- NaCu5S3 (P6322): DFT-r2SCAN density 5.01 g/cm³, energy above competing phases -15 meV/atom, cohesive energy 3.71 eV/atom, states at Fermi level 0.06 per eV per atom
- hexagonal Pt<sub>2</sub>In<sub>2</sub>Pb (P6<sub>3</sub>/mmc, #194): DFT-r2SCAN density 12.40 g/cm³, cohesive energy 4.27 eV/atom, states at Fermi level 0.352 per eV per atom
- monoclinic In(SeO<sub>4</sub>)(OH) (Cc, #9): DFT-r2SCAN density 4.27 g/cm³, energy above competing phases -17 meV/atom, cohesive energy 3.83 eV/atom
- baddeleyite-type ScOF: DFT-r2SCAN density 3.87 g/cm³, energy above competing phases -42 meV/atom, cohesive energy 6.66 eV/atom
- monoclinic Cd<sub>2</sub>AsCl<sub>2</sub> (P2<sub>1</sub>/c, #14): DFT-r2SCAN density 4.71 g/cm³, energy above competing phases 3 meV/atom, cohesive energy 2.42 eV/atom
- monoclinic CuHgCl<sub>3</sub> (C2/c, #15): r2SCAN+rVV10 density 5.37 g/cm³, energy above competing phases 35 meV/atom, cohesive energy 2.50 eV/atom
- MgZnS2 (I-42d): DFT-r2SCAN density 3.03 g/cm³, energy above competing phases 26 meV/atom, cohesive energy 3.58 eV/atom
- hexagonal Tb<sub>2</sub>Al<sub>3</sub>C<sub>3</sub>H<sub>2</sub> (P6<sub>3</sub>/mmc, #194): DFT-r2SCAN density 5.94 g/cm³, energy above competing phases 24 meV/atom, states at Fermi level 0.15 per eV per atom
- orthorhombic KLuTiO<sub>4</sub> (Pnma, #62): DFT-r2SCAN density 5.12 g/cm³, energy above competing phases 54 meV/atom, cohesive energy 6.23 eV/atom
- tetragonal Mo<sub>5</sub>SiSb<sub>2</sub> (I4/mcm, #140): DFT-r2SCAN density 9.57 g/cm³, energy above competing phases 254 meV/atom, cohesive energy 4.65 eV/atom, states at Fermi level 0.92 per eV per atom
- rhombohedral Hf<sub>2</sub>CS<sub>2</sub> (R-3m, #166): DFT-r2SCAN density 7.94 g/cm³, energy above competing phases 104 meV/atom, cohesive energy 6.66 eV/atom, states at Fermi level 0.15 per eV per atom
- trigonal Zr<sub>2</sub>Tl<sub>2</sub>N (P-3m1, #164): r2SCAN+rVV10 density 10.55 g/cm³, cohesive energy 5.08 eV/atom, states at Fermi level 0.531 per eV per atom
- orthorhombic LaGaSb<sub>2</sub> (C222<sub>1</sub>, #20): DFT-r2SCAN density 6.71 g/cm³, energy above competing phases 65 meV/atom, cohesive energy 3.78 eV/atom, states at Fermi level 0.23 per eV per atom
- orthorhombic MgPtIn (Pnma, #62): DFT-r2SCAN density 9.66 g/cm³, energy above competing phases 29 meV/atom, cohesive energy 3.91 eV/atom, states at Fermi level 0.29 per eV per atom
- orthorhombic BaThIr (Cmcm, #63): r2SCAN+rVV10 density 9.07 g/cm³, cohesive energy 5.93 eV/atom, states at Fermi level 0.927 per eV per atom
- orthorhombic Ca<sub>2</sub>PN<sub>3</sub> (Cmce, #64): DFT-r2SCAN density 3.38 g/cm³, energy above competing phases -228 meV/atom, cohesive energy 4.98 eV/atom
- cubic ZrV<sub>2</sub>O<sub>7</sub> (Pa-3, #205): DFT-r2SCAN density 2.86 g/cm³, energy above competing phases -37 meV/atom, cohesive energy 6.38 eV/atom; vs lab value: density = 3.0223 g/cm³ (cubic, ceramic, 300 K, XRD Rietveld refinement)
- monoclinic SrAl<sub>2</sub>O<sub>4</sub> (P2<sub>1</sub>, #4): DFT-r2SCAN density 3.56 g/cm³, energy above competing phases -7 meV/atom, cohesive energy 6.23 eV/atom
- orthorhombic TlPb<sub>2</sub>BiO<sub>4</sub> (Cmm2, #35): r2SCAN+rVV10 density 9.31 g/cm³, cohesive energy 3.99 eV/atom
- Hf2TiO3 (P-62m): DFT-r2SCAN density 10.57 g/cm³, cohesive energy 7.07 eV/atom, states at Fermi level 0.027 per eV per atom
- LaRu2Ga2B (P4/mmm): r2SCAN+rVV10 density 8.31 g/cm³, energy above competing phases -116 meV/atom, cohesive energy 5.68 eV/atom, states at Fermi level 0.24 per eV per atom
- rhombohedral Ti<sub>2</sub>WB<sub>6</sub> (R-3m, #166): DFT-r2SCAN density 7.47 g/cm³, energy above competing phases 37 meV/atom, cohesive energy 6.87 eV/atom, states at Fermi level 0.25 per eV per atom
- cubic La<sub>7</sub>Ni<sub>9</sub> (Pm-3m, #221): DFT-r2SCAN density 7.74 g/cm³, energy above competing phases 157 meV/atom, cohesive energy 4.45 eV/atom, states at Fermi level 0.98 per eV per atom
- KHgF3 (R3m): DFT-r2SCAN density 5.09 g/cm³, cohesive energy 2.94 eV/atom
- monoclinic BiBr<sub>3</sub> (C2/m, #12): optB86b-vdW density 5.26 g/cm³, energy above competing phases -298 meV/atom; vs lab value: BiBr3 (P21/c): density = 5720 kg/m³ (298 K)
- orthorhombic KCuZrSe<sub>3</sub> (Cmcm, #63): r2SCAN+rVV10 density 5.03 g/cm³, energy above competing phases -56 meV/atom, cohesive energy 4.51 eV/atom
- Ba2CuO2I (Pmmn): r2SCAN+rVV10 density 4.76 g/cm³, energy above competing phases 33 meV/atom, cohesive energy 4.76 eV/atom
- orthorhombic Zr<sub>2</sub>Ga<sub>2</sub>SiTe (Cmcm, #63): r2SCAN+rVV10 density 6.74 g/cm³, cohesive energy 4.89 eV/atom, states at Fermi level 0.428 per eV per atom
- orthorhombic MoReP (Pnma, #62): DFT-r2SCAN density 12.39 g/cm³, cohesive energy 5.78 eV/atom, states at Fermi level 0.507 per eV per atom
- tetragonal UCu<sub>4</sub>Al<sub>8</sub> (I4/mmm, #139): DFT-r2SCAN density 6.00 g/cm³, energy above competing phases -19 meV/atom, cohesive energy 4.11 eV/atom, states at Fermi level 0.26 per eV per atom; vs lab value: density = 6 g/cm³ (CeMn4Al8 type, X-ray)
- hexagonal CaAuPb (P-6m2, #187): DFT-r2SCAN density 9.72 g/cm³, energy above competing phases -21 meV/atom, cohesive energy 3.44 eV/atom, states at Fermi level 0.26 per eV per atom
- orthorhombic NiO<sub>2</sub> (Pnnm, #58): DFT-r2SCAN density 5.89 g/cm³, cohesive energy 4.24 eV/atom, states at Fermi level 0.21 per eV per atom